DFT results

r2SCAN+rVV10 with HSE06 band edges run on tetragonal ZnSiAs2 (100) on top of cubic GaAs (100), fit 2 (remark: not checked against measurements) finished: E_v(ZnSiAs2) - E_v(GaAs) = -0.16 eV, E_c(ZnSiAs2) - E_c(GaAs) = 0.23 eV
r2SCAN+rVV10 with HSE06 band edges run on cubic ZrOS (100) on top of orthorhombic LaOS (201) finished: E_v(ZrOS) - E_v(LaOS) = -1.64 eV, E_c(ZrOS) - E_c(LaOS) = -0.67 eV